Computed values

When the sodium cadmium tin sulfide Na2CdSnS4 in I-4, No. 82 (+2.25% shear strain between [110] and [001]) is calculated with DFT-r2SCAN, the lowest zone-centre optic mode frequency (negative when imaginary) is 73.05 cm-1, the one-third of the trace of the high-frequency dielectric tensor is 4.152 and the long-wavelength refractive index n_∞ averaged over polarisation directions is 2.038.

When the zinc titanium oxide ZnTiO3 in Cmc21, No. 36 is calculated with PET-MAD-S 1.6 (machine-learned potential), the lowest zone-centre optic mode frequency (negative when imaginary) is 57.59 cm-1, the directionally averaged lattice thermal conductivity κ_L at 300 K is 3.352 W/(m·K) and the mean κ_lat of the monoisotopic crystal at T = 300 K is 3.367 W/(m·K).

When the gold tantalum oxide AuTaO3 in R-3c, No. 167 (on the lattice of AgTaO3) is calculated with DFT-PBEsol (remark: doubtful: two programs disagree under PBEsol), the lowest zone-centre optic mode frequency (negative when imaginary) is -44.08 cm-1.

When Al6P3AsSb2 in P3m1 (-0.5% uniaxial strain along [0001]) is calculated with DFT-r2SCAN, the lowest zone-centre optic mode frequency (negative when imaginary) is 40.39 cm-1, the directionally averaged lattice thermal conductivity κ_L at 300 K is 25.91 W/(m·K), the κ_L (⊥ c, 300 K) is 33.39 W/(m·K) and the mean κ_lat of the monoisotopic crystal at T = 300 K is 26.11 W/(m·K).